{"compound": "monoclinic ordered CuSbSe0.5S0.5Te", "space_group": "P2/m", "method": "rev-vdW-DF2", "mixing energy relative to CuSbSeTe and CuSbSTe in the R-3m structure [meV per atom]": -0.012}